DFT results

r2SCAN run on B2 ruthenium monosilicide finished: Hill-averaged shear modulus GH = 117.7 GPa, modulus of elasticity (Hill average) = 310.1 GPa, elastic modulus C11 = 549.6 GPa, elastic modulus C12 = 149.2 GPa, elastic modulus C44 = 81.26 GPa, νH = 0.317
MACE-MPA-0 (machine-learned potential) run on PdCoGe2 (space group Pmn2_1, no. 31) finished: Hill-averaged shear modulus GH = 52.39 GPa, modulus of elasticity (Hill average) = 138.8 GPa
rigid-ion Morse (force field) run on ordered Mg0.6Zn0.4O (space group R-3m, no. 166) finished: Hill-averaged shear modulus GH = 105.4 GPa, modulus of elasticity (Hill average) = 263.9 GPa, elastic modulus C11 = 320.5 GPa, elastic modulus C12 = 107.7 GPa, elastic modulus C13 = 101.9 GPa, elastic modulus C33 = 326.5 GPa
PBE run on TlNbC2 (space group P6_3mc, no. 186) finished: Hill-averaged shear modulus GH = 33.87 GPa, modulus of elasticity (Hill average) = 91.47 GPa, elastic modulus C11 = 194.1 GPa, elastic modulus C12 = 106.0 GPa, elastic modulus C13 = 39.17 GPa
MACE-MPA-0 (machine-learned potential) run on CdIn2SnO6 (space group P-6m2) finished: Hill-averaged shear modulus GH = 16.80 GPa, modulus of elasticity (Hill average) = 47.51 GPa, elastic modulus C11 = 184.2 GPa, elastic modulus C12 = 175.0 GPa, elastic modulus C13 = 60.34 GPa, elastic modulus C33 = 70.71 GPa
SevenNet-0 (machine-learned potential) run on Hf6C5 (space group C2/m, no. 12) finished: Hill-averaged shear modulus GH = 111.6 GPa, modulus of elasticity (Hill average) = 283.9 GPa
PET-MAD-S 1.6+D3(BJ) (machine-learned potential) run on Sb2SSeI2 (space group Pmn2_1, no. 31) finished: Hill-averaged shear modulus GH = 11.08 GPa, modulus of elasticity (Hill average) = 28.17 GPa, νH = 0.271
MACE-MPA-0 (machine-learned potential) run on Al2PN (space group P-4m2, no. 115) finished: Hill-averaged shear modulus GH = 52.55 GPa, modulus of elasticity (Hill average) = 138.5 GPa, elastic modulus C11 = 180.9 GPa, elastic modulus C12 = 79.00 GPa, elastic modulus C13 = 111.4 GPa, elastic modulus C33 = 178.5 GPa
SevenNet-0 (machine-learned potential) run on Eu2OSe (space group R-3m, no. 166) finished: Hill-averaged shear modulus GH = 21.15 GPa, modulus of elasticity (Hill average) = 57.10 GPa, elastic modulus C11 = 86.15 GPa, elastic modulus C12 = 63.78 GPa, elastic modulus C13 = 43.53 GPa, elastic modulus C33 = 96.69 GPa
SevenNet-l3i5 (machine-learned potential) run on HfV2MoN4 (space group P2/m, no. 10) finished: Hill-averaged shear modulus GH = 101.7 GPa, modulus of elasticity (Hill average) = 269.6 GPa, νH = 0.326, polycrystalline longitudinal elastic wave velocity vl = 6.613 km s⁻¹, polycrystalline transverse sound velocity = 3.361 km s⁻¹, ΘD (elastic) = 521.0 K
r2SCAN run on Ca2Ge (space group Fm-3m) finished: Hill-averaged shear modulus GH = 26.97 GPa, modulus of elasticity (Hill average) = 65.47 GPa, elastic modulus C11 = 87.48 GPa, elastic modulus C12 = 13.45 GPa, elastic modulus C44 = 21.78 GPa
PBEsol run on InSc2N3 (space group P-3m1) finished: Hill-averaged shear modulus GH = 124.8 GPa, modulus of elasticity (Hill average) = 310.6 GPa, elastic modulus C11 = 401.8 GPa, elastic modulus C12 = 112.5 GPa, elastic modulus C13 = 101.6 GPa
revPBE run on dicopper sulfide (space group Pn-3m, no. 224) (remark: doubtful) finished: Hill-averaged shear modulus GH = 3.89 GPa, modulus of elasticity (Hill average) = 11.44 GPa, elastic modulus C11 = 69.32 GPa, elastic modulus C12 = 62.73 GPa, elastic modulus C44 = 4.35 GPa, νH = 0.471
MACE-MPA-0 (machine-learned potential) run on Sc2GaAlO6 (space group R3, no. 146) finished: Hill-averaged shear modulus GH = 84.43 GPa, modulus of elasticity (Hill average) = 220.1 GPa, elastic modulus C11 = 322.0 GPa, elastic modulus C12 = 149.7 GPa, elastic modulus C13 = 110.4 GPa, elastic modulus C33 = 300.6 GPa
PET-OMat-S (machine-learned potential) run on Ca4Ga2Mn2O11 (space group P4/mmm, no. 123) (remark: not the ground state) finished: Hill-averaged shear modulus GH = 66.48 GPa, modulus of elasticity (Hill average) = 171.5 GPa, elastic modulus C11 = 293.9 GPa, elastic modulus C12 = 86.73 GPa, elastic modulus C13 = 65.72 GPa, elastic modulus C33 = 216.8 GPa
MACE-MPA-0 (machine-learned potential) run on AgCuTa2O6 (space group R32, no. 155) finished: Hill-averaged shear modulus GH = 74.14 GPa, modulus of elasticity (Hill average) = 196.2 GPa, elastic modulus C11 = 301.7 GPa, elastic modulus C12 = 128.8 GPa, elastic modulus C13 = 137.1 GPa, elastic modulus C33 = 259.2 GPa